Calculated properties

* [Zn(CH4N2O)(H2O)5]2+ (solvent: water), octahedral, singlet, ligand bound by 1 carbonyl O; ligand, in any protonation state: urea: ωB97M-V/SMD//B3LYP-D4 with no outer waters Wiberg bond order from Zn to the ligand's carbonyl O 0.14, min. Zn–O(aqua) Wiberg bond order (WBO) 0.10, greatest Zn–O_w Wiberg index among the water ligands 0.11